Calculated properties

* monoclinic HfO2 [#14], vacancy-Ba pair (Va(O)–Ba(Hf)), q = +1, S = 1/2, 3-fold coordinated O site with a mean Hf–O distance of 2.08 Å, approximate C1 symmetry: PBEsol on HSE06 geometries (remark: this charge is never the stable one) spin population summed over all Ba atoms 0.04 electrons, spin population summed over all Hf atoms -0.03 electrons, spin population summed over all O atoms 0.99 electrons